DFT results

[r2SCAN+rVV10//rev-vdW-DF2] the reaction Mo(CH2CHCH2)Cp(CO)2* → Mo(cyclo[CCHCHCHCH])(CH2CHCH2)(CO)2* + H* on Mo(321) precovered with 10.8 O per nm², 1.67 nm² cell (remark: the same calculation in rev-vdW-DF2 missed its lab check on clean surfaces' barriers; an adsorbed state may be short-lived; it may split as it lands; the barrier may be far too high, as the path may not begin at the reactant's lowest pose): E_TS − E_IS, with the adsorbed reactant as initial state = 0.84 eV
[DFT (r2SCAN)] Ru in place of Al at the Σ = 7 (321) symmetric tilt grain boundary (tilt axis [-111]) in CsCl-type NiAl, most energetically favourable site, 1 impurity atom per 0.92 nm²: distance from the Ru solute to the nearest Ni atom = 2.52 Å, distance from the Ru solute to the nearest Al atom = 2.56 Å, Bader charge on the Ru solute atom = -0.85 e, μ_Hirshfeld(Ru solute) = 0.00 μ_B, volume of the Voronoi polyhedron around the Ru solute = 13.8 Å^3